rhombohedral perovskite LAO, Agᵢ migration, path: the lowest for long-range travel, charge +2 by r2SCAN meta-GGA (remark: rough, as the host's stress is far from linear; the supercell may bias an open shell's anisotropy; depends on the cell's size; not checked against measurements) → Em(ΔV/V0 = -1.5%, hydrostatic strain) 2.038 eV, Em(ΔV/V0 = +1.5%, hydrostatic strain) 1.855 eV, Em at +2% biaxial (001) in-plane strain 1.752 eV
a-In-Ga-O (cation ratio In:Ga = 1:2), In atom (bonded to 6 O at 2.08 to 2.38 Å), defect-free quenched configuration #8 by HSE06 on r2SCAN geometries (remark: such values missed their lab check, which had only other elements; a learned potential made the glass) → ¹¹⁵In quadrupolar coupling constant C_Q 207 MHz